Simulation summary

r2SCAN gives orthorhombic Ba3Ti2O7 (Fmm2) a distance from Ba to its farthest first-shell neighbor of 2.939 Å. r2SCAN predicts that monoclinic Ba2CdB2O6 (C2/m) (uniaxial [010] strain of +3%) has a distance from Ba to its farthest first-shell neighbor of 2.922 Å and a mean lateral strain ε_lat of -1.089 %. r2SCAN gives triclinic Ba3As2P4N8O6 (P-1) (uniaxial [001] strain of +2.4%) a distance from Ba to its farthest first-shell neighbor of 3.270 Å and a mean lateral strain ε_lat of -0.561 %. HSE06 predicts that monoclinic BaCuBSe3 (C2/m) (P = 4 GPa) has a distance from Ba to its farthest first-shell neighbor of 4.145 Å and a dilatation ΔV/V of -11.70 %. r2SCAN gives orthorhombic BaCu3O4 (Cmmm) ((010) in-plane biaxial strain of +3%) a distance from Ba to its farthest first-shell neighbor of 2.866 Å and a strain along the (010) plane normal of -1.428 %. r2SCAN gives monoclinic Ba4SbICl4 (Cm) (uniaxial [010] strain of +1.5%) a distance from Ba to its farthest first-shell neighbor of 3.779 Å. r2SCAN gives monoclinic BaHBrCl (Pm) ((001) in-plane biaxial strain of -1%) a distance from Ba to its farthest first-shell neighbor of 4.130 Å and a strain along the (001) plane normal of 0.945 %. r2SCAN gives orthorhombic BaIn2 (Imma) ((001) in-plane biaxial strain of -0.75%) a distance from Ba to its farthest first-shell neighbor of 4.376 Å and a strain along the (001) plane normal of 0.635 %.